DFT results

BaI2 (space group P-62m) / PBE+D3(BJ) / calculated bandgap energy: 2.95 eV
In$_{4}$S$_{5}$Se (space group C2), +1.6% biaxial strain in the (010) plane / GGA-PBE / longest Se–X distance (X = first-shell neighbor): 2.784 angstrom / (010) out-of-plane strain: -1.577 %
SnPtS$_{4}$ (space group P2/m) / PBE+D3(BJ) / smallest first-neighbour distance of sulfur: 2.403 angstrom / longest S–X distance (X = first-shell neighbor): 2.579 angstrom
pentamolybdenum trisilicide (Mo$_{5}$Si$_{3}$) (space group P6$_{3}$/mcm), -2% uniaxial strain along [0001] / r2SCAN meta-GGA / average strain perpendicular to the loading direction: 0.545 %
Na$_{3}$H$_{6}$TaO$_{7}$ (space group R3), +2.4% biaxial strain in the (0001) plane / HSE06 hybrid DFT / calculated bandgap energy: 5.84 eV
Ta$_{2}$TiC$_{3}$ (space group C2/m), -3% uniaxial strain along [100] / GGA-PBEsol / longest C–X distance (X = first-shell neighbor): 2.236 angstrom / average strain perpendicular to the loading direction: 0.586 %
TiSiO4 (space group P-3m1) / rigid-ion Morse (force field) / minimum optical phonon frequency ω$_{min}$ at the Γ point (imaginary modes negative): -173.9 cm⁻¹
SnTi$_{3}$C$_{2}$Ge$_{2}$ (space group P3m1) / GGA-PBE / volume: 17.6 Å^3/atom